Simulation summary

formula  space group  functional  net moment [μB per atom]
FeCo6Ni5  P3m1  DFT (LDA)  1.3